First-principles data

TaSnS4 (P2/m) by PBE+D3(BJ) → mean interlayer distance 5.630 Å
tantalum palladium selenide Ta2PdSe6 (C2/m) by r2SCAN+D3(BJ) → mean interlayer distance 6.186 Å
TaMoS2Se2 (Pm) by PBE+D3(BJ) → mean interlayer distance 6.043 Å
BiSb3Se4Te2 (Pm) by PBE+D3(BJ) → mean interlayer distance 9.597 Å
tantalum tin telluride TaSnTe4 (P2/m) by PBE+D3(BJ) → mean interlayer distance 6.267 Å
FeC2N2S2 (C2/m) by rev-vdW-DF2 → mean interlayer distance 5.951 Å
TiPtSe3Te (Pm) by r2SCAN+D3(BJ) → mean interlayer distance 6.031 Å
TiSnSe4 (C2/m) by PBE+D3(BJ) → mean interlayer distance 5.810 Å